Calculated properties

Calculations on Na2Be2AsP in Imma with DFT (PBEsol) yield a volume of 16.3 Å³/atom.

Calculations on Al$_4$PAsSb$_2$ in R3m, #160 with r2SCAN meta-GGA yield a volume of 25.4 Å³/atom.

With DFT (PBEsol), we obtain for ordered PtSi$_{0.25}$Ge$_{0.75}$ in Cm, #8 a bulk modulus of 145 GPa.

With SevenNet-0 (machine-learned potential), we obtain for NaBiSn$_2$O$_6$ in R3, #146 a shear modulus (Hill average) of 58.02 GPa, a Young's modulus (Hill average) of 149.3 GPa, an elastic constant C11 of 215.1 GPa, an elastic constant C12 of 102.0 GPa, an elastic constant C13 of 70.71 GPa and an elastic constant C33 of 155.9 GPa.